First-principles data

When the (100) surface of BaMg2PtAu (space group I4mm) (4.4 Å film) is calculated with vdW-DF3-opt1, the work function is 3.03 eV.

We ran HSEsol+SOC on a (110) slab of Sc3HfCu2 (space group P4/mmm) (6.8-Å-thick slab) and found that its calculated band gap is 0.00 eV.

When a (010) slab of Rh4NiZn (space group C2/m) (3.9-Å-thick slab) is calculated with BLYP+SOC (remark: doubtful), the density of states within about 0.2 eV of the Fermi level is 1.927 states/eV per atom.

We ran PBEsol on a (11-20) slab of Co3Pd3Ni (space group R3m) (3.9-Å-thick slab) and found that its density of states within about 0.2 eV of the Fermi level is 1.497 states/eV per atom, its spin polarisation near the Fermi level is -69.83 % and its largest spin moment on one atom is 2.029 μB.

When TaMo2B2 (space group P4/mbm) is calculated with PBEsol, the energy of formation is -0.51 eV per atom.

When Br substituting for S in CdZn2STe2 (space group Imm2) (substituted fraction x = 1/5) is calculated with r²SCAN+SOC (remark: doubtful: it includes the strain energy of another functional's geometry), the substitution energy is 1.19 eV.

When a (001) slab of Zr2MoSi6 (space group C222) (6.7-Å-thick slab) is calculated with PBEsol, the density of states within about 0.2 eV of the Fermi level is 0.650 states/eV per atom.

When a (101) slab of La2BiTe (space group I41/amd) (11.6-Å-thick slab) is calculated with optPBE-vdW, the density of states within about 0.2 eV of the Fermi level is 0.510 states/eV per atom.

When neutral La on the Cd site in CsLaCdTe3 (space group Cmcm) (supercell of 36 atoms) is calculated with HSE12, the calculated widest gap near the Fermi level is 1.815 eV, the calculated gap between filled and empty levels is 0.926 eV, the net spin moment of the cell is 1 μB and the largest spin moment on one atom is 0.247 μB.

When Cd substituting for Mn in CsMnTe2 (space group P-1) (substituted fraction x = 1/8) is calculated with PBEsol (remark: doubtful: the moment doesn't fit the electron count, so bands are partly filled on this k-mesh), the calculated gap between filled and empty levels is 0.000 eV.

We ran vdW-DF2 on a (11-20) slab of PbSnTe2 (space group R3m) (6.6-Å-thick slab) and found that its ionization potential is 4.78 eV.

When Na substituting for Ti in trititanium aluminide (space group P63/mmc) (substituted fraction x = 1/18) is calculated with r²SCAN (remark: doubtful: the moment doesn't fit the electron count, so bands are partly filled on this k-mesh), the net spin moment of the cell is 2.453 μB and the largest spin moment on one atom is 0.541 μB.

We ran r²SCAN+SOC on neutral Rh on the Cu site (site 2 of 3) in Rh3Cu5 (space group R-3m) (32-atom simulation cell, Cu-rich chemical potentials) (remark: doubtful: it includes the strain energy of another functional's geometry) and found that its defect formation energy is -0.15 eV.

We ran HSE06 on a neutral W vacancy (site 2 of 5) in Ta2W5MoN8 (space group P1) (vs. pure elements, 32 atoms/cell) (remark: doubtful: it includes the strain energy of another functional's geometry) and found that its defect formation energy is -2.24 eV.

When a neutral C vacancy (next to 6 Zr) in Hf2Zr3C2N3 (space group Cm) (30-atom cell, from the pure elements) is calculated with HSE06 (remark: doubtful: it includes the strain energy of another functional's geometry), the defect formation energy is 1.77 eV.

We ran PBEsol on ZrTe2 (space group C2/m) and found that its volume is 25.7 Å³ per atom.

When D019 Fe3Ge is calculated with PBEsol+DMFT, the largest lasting moment of a d shell in the paramagnet is 1.329 μB and the largest instantaneous moment of a d shell is 2.112 μB.

We ran r²SCAN+D3(BJ) on a (10-10) slab of Sc3ZnN (space group R-3c) (3.5-Å-thick slab) and found that its work function is 2.93 eV.

When a (11-20) slab of BaCaAg2Zn2 (space group P-3m1) (7.0-Å-thick slab) is calculated with HSEsol+SOC, the calculated band gap is 0.00 eV.

When Sb substituting for Te (4-fold site) in scandium(III) telluride (space group P-1) (substituted fraction x = 1/18) is calculated with HSE06, the calculated widest gap near the Fermi level is 0.663 eV and the calculated gap between filled and empty levels is 0.000 eV.

When Li substituting for Hg in Cu2HgSnS4 (space group I-42m) (substituted fraction x = 1/4) is calculated with PET-OMAD-S (machine-learned potential), the substitution energy is -1.91 eV.

We ran r²SCAN on In substituting for W in tungsten monoboride (space group C2/c) (substituted fraction x = 1/14) and found that its substitution energy is 4.01 eV.

We ran r²SCAN on Mn substituting for Ir in CeIrIn5 (space group P4/mmm) (substituted fraction x = 1/4) (remark: doubtful: it includes the strain energy of another functional's geometry) and found that its substitution energy is 1.44 eV.

When the (100) surface of Cs2ZnSnTe4 (space group I-42m) (4.5 Å film) is calculated with r²SCAN+SOC (remark: doubtful: it includes the strain energy of another functional's geometry), the surface energy is 0.20 J/m².

When a (010) slab of Y2PdCuAl4 (space group Amm2) (8.5-Å-thick slab) is calculated with PBEsol, the surface energy is 1.63 J/m².

When Bi substituting for Sb (next to 4 In) in In4AlAs3Sb2 (space group R3m) (substituted fraction x = 1/8) is calculated with HSE06, the density of states within about 0.4 eV of the Fermi level is 0.034 states/eV per atom.

We ran r²SCAN on Pt4PdS8 (space group R-3m) and found that its lattice constant a is 7.092 Å and its lattice constant c is 17.59 Å.

When a (100) slab of Ca2Mg5Y (space group I4/mmm) (13.3-Å-thick slab) is calculated with PBEsol, the work function is 3.36 eV.

When a neutral O vacancy (site 2 of 4) in La3TiAl2O9 (space group Cmmm) (vs. pure elements, 30 atoms/cell) is calculated with PBEsol, the defect formation energy is 5.85 eV.

We ran r²SCAN+rVV10 on Ba2NiCu (space group R3m) and found that its density of states within about 0.2 eV of the Fermi level is 0.977 states/eV per atom and its mean Fermi velocity is 2.847 10⁵ m/s.

We ran PET-OMat-S (machine-learned potential) on Pb4CdS5 (space group I4) and found that its bulk modulus is 46 GPa.

When neutral W on the Mo site (site 2 of 3) in W7Mo5 (space group Cmmm) (supercell of 24 atoms) is calculated with r²SCAN, the density of states within about 0.4 eV of the Fermi level is 0.504 states/eV per atom.